Computed values

rev-vdW-DF2 gives Al(CH3CH(CH2)CH3)3 adsorbed on Al/Ni-terminated NiAl(110) precovered with 7.3 CO per nm² (1.64 nm² of surface per periodic cell) (remark: it may split as it lands) a maximum Al–C bond distance in the adsorbate of 2.00 Å and a max. C-C bond length (adsorbate) of 1.54 Å. rev-vdW-DF2 predicts that Al(C<sub>2</sub>H<sub>5</sub>)<sub>3</sub> on Al<sub>3</sub>Ti(110) with Al termination and an I precoverage of 6.4 per nm² (1.4 nm² of surface per periodic cell) has a maximum Al–C bond distance in the adsorbate of 2.00 Å and a carbon–carbon bond length in the adsorbate of 1.54 Å.